| formula | space group | system | method | volume per atom [Å³ per atom] |
|---|---|---|---|---|
| tin tungsten oxide SnWO5 | #31 | at 3 GPa | r2SCAN | 13.8 |
| ordered W0.75Mo0.25 | #166 | +3.6% biaxial strain in the (11-20) plane | PBE | 16.7 |